crystal	functional	remark	reaction energy (each species adsorbed separately) [eV]
the reaction CH3CH(CH3)NC(CH)NCH(CH3)CH3* → CH3CH(CH3)NC(C)NCH(CH3)CH3* + H* on Co/Si-terminated CoSi2(110)	rev-vdW-DF2	not checked against measurements	-0.02